First-principles data

We ran LDA on ordered TiIrSi₀.₅Ge₀.₅ in P6̄m2, #187 and found that its mean density of states in a window of roughly ±0.4 eV centred on E_F is 0.645 states/eV per atom.
When a neutral Mg_Sn center (site 1 of 2) in SnMgRbCs in Amm2, #38 (32-atom cell) is calculated with HSE06, the net spin magnetization integrated over the cell is 2 Bohr magnetons and the largest atomic spin magnetic moment is 0.172 Bohr magnetons.
We ran r2SCAN+SOC on MoWC(101̄0) surface in P3̄m1, #164 (7.9 Å film) and found that its work function Φ is 3.8 eV.
We ran PET-OMat-S (machine-learned potential) on Co₈V₅ in R3̄m, #166 (remark: without LO-TO splitting) and found that its highest phonon wavenumber at q = 0 (without LO–TO splitting) is 414 cm-1.
When TlWOBr₄ in C2/m, #12 is calculated with LDA, the mean density of states in a window of roughly ±0.4 eV centred on E_F is 0.577 states/eV per atom.
When Mo₂WNb(010) surface in Immm, #71 (9.0 Å film) is calculated with HSE06, the mean density of states in a window of roughly ±0.2 eV centred on E_F is 0.562 states/eV per atom.
When Zn substituting for Ge in HfTaGe in I4/mmm (1 in 10) is calculated with r2SCAN+rVV10, the mean density of states in a window of roughly ±0.4 eV centred on E_F is 0.501 states/eV per atom.
When ZnAu₄Ge in Fddd, #70 is calculated with PBEsol, the E_form is 0.0 eV atom⁻¹.
We ran MS-PBEl on the (11-20) surface of HfNiP in P63/mmc (5.5 Å film) (remark: doubtful: it includes the strain energy of another functional's geometry) and found that its surface formation energy is 2.1 J/m2.
When Ir2Co2PtAl5 in P-1 is calculated with LDA, the mean density of states in a window of roughly ±0.4 eV centred on E_F is 0.395 states/eV per atom.
When PtRbCsC₂(112̄0) surface in P3m1, #156 (11.0 Å film) is calculated with r2SCAN, the surface formation energy is 0.3 J/m2.
When BiCdCsBr₆ in P312, #149 is calculated with PET-OMAD-S (machine-learned potential) (remark: without LO-TO splitting), the highest phonon wavenumber at q = 0 (without LO–TO splitting) is 159 cm-1.
We ran r2SCAN on CoAg₂Ba₂O₂Se₂(100) surface in I4/mmm, #139 (4.0 Å film) and found that its valence band maximum below the vacuum level is 2.6 eV.
When a nanosheet of NbHf₄S₁₀ in C2/m, #12 (2 layers) is calculated with rev-vdW-DF2, the mean density of states in a window of roughly ±0.2 eV centred on E_F is 0.326 states/eV per atom.
We ran HSE06 on Pt₄W(110) surface in I4/m, #87 (4.4 Å film) and found that its computed band gap is 0.0 eV.
We ran PBEsol on SnPd₃Mg₂(112̄0) surface in P3̄m1, #164 (11.3 Å film) and found that its surface formation energy is 1.1 J/m2.
When Hf₂B₃C in Imm2, #44 is calculated with r2SCAN, the D_calc is 11.62 g/cm^3, the mean NN distance is 1.980 Å, the a is 3.043 Å, the length of lattice vector b is 7.165 Å, the unit-cell edge length c is 5.263 Å and the average distance d_avg from B to the 3 nearest atoms is 1.764 Å.
We ran HSEsol on In₂Sc₃Se₆(010) surface in C2/m, #12 (11.5 Å film) (remark: doubtful: it includes the strain energy of another functional's geometry) and found that its surface formation energy is 0.8 J/m2.
When MgCa₂Ba in P4mm, #99 is calculated with PBEsol, the mean density of states in a window of roughly ±0.2 eV centred on E_F is 1.111 states/eV per atom and the average electron speed at the Fermi level is 2.457 10⁵ m/s.
We ran PBEsol on AlAu₂Ca in R3̄m, #166 and found that its elastic Debye temperature θ_D is 213.3 K.
We ran vdW-DF-C09 on ordered Ga₀.₄Al₀.₆ in R3̄m, #166 (remark: doubtful: it includes the strain energy of another functional's geometry) and found that its E_form is 0.0 eV atom⁻¹.
When MnLa₂MgO₆ in R3̄, #148 is calculated with HSE06, the computed band gap is 4.0 eV.
We ran r2SCAN on Sn₂SrCs₂S₄(110) surface in C2/m, #12 (7.9 Å film) and found that its surface formation energy is 0.2 J/m2.
When PdPt₄Co in P4/mmm, #123 is calculated with EAM (force field), the minimum optical phonon frequency ω_min at the Γ point (imaginary modes negative) is 54.59 cm-1.